Simulation summary

DFT-r2SCAN gives Na2Th8(CN2)5N8 (R-3m) a formation enthalpy of -1.33 eV per atom. DFT-r2SCAN gives NaZr2TaC2S2(0001) surface (R-3m) a vacuum work function of 1.88 eV.